DFT results

PBEsol run on orthorhombic intermetallic TaVGa (space group Imma) finished: Debye temperature from elastic constants = 417.1 K
PBEsol run on rhombohedral ordered Si0.5Ge0.1Sn0.4 (space group R3m) finished: Debye temperature from elastic constants = 330.0 K
HISS run on rhombohedral intermetallic LaPd2In (space group R-3m) finished: Debye temperature from elastic constants = 228.4 K
HSE06 run on tetragonal intermetallic Ti2TaBi (space group P4/mmm) finished: Debye temperature from elastic constants = 330.4 K
HISS run on Na2HgSiSe4 (space group I-42m) finished: Debye temperature from elastic constants = 180.9 K
r2SCAN run on rhombohedral Al4HgSSb4 (space group R3m) finished: Debye temperature from elastic constants = 266.6 K
r2SCAN run on orthorhombic cadmium arsenide (CdAs2) (space group Pna21) finished: Debye temperature from elastic constants = 227.9 K
Stillinger-Weber (force field) run on monoclinic cadmium mercury zinc selenide (Cd3HgZn2Se6) (space group Cm) finished: Debye temperature from elastic constants = 241.7 K
PBEsol run on trigonal F6GeKLa (space group P3) finished: Debye temperature from elastic constants = 290.0 K
PBEsol run on orthorhombic intermetallic Pt5Ag (space group Cmmm) finished: Debye temperature from elastic constants = 265.9 K
PET-OMat-S (machine-learned potential) run on monoclinic GeSi4Sn (space group Cm) finished: Debye temperature from elastic constants = 414.6 K
PBEsol run on monoclinic BrCa4Cl3Se2 (space group Cm) finished: Debye temperature from elastic constants = 187.5 K, harmonic mean of the directional hole effective masses = 0.775 m₀
PBEsol run on rhombohedral Al7AsP3Sb3 (space group R3m) finished: Debye temperature from elastic constants = 363.9 K
HSE06 run on rhombohedral tin aluminum tantalum oxide (Sn2AlTaO6) (space group R-3) finished: Debye temperature from elastic constants = 491.7 K
HSE06 run on tetragonal intermetallic Sc2HfZn (space group P4/mmm) finished: Debye temperature from elastic constants = 344.5 K
HSEsol run on orthorhombic intermetallic ReIr5 (space group Cmmm) finished: Debye temperature from elastic constants = 470.4 K